Calculated properties

Compound	Symmetry	Theory	Remark	Highest zone-center phonon frequency [cm-1]
K₂CsOCl	P4/mbm, tetragonal	r2SCAN	without LO-TO splitting	274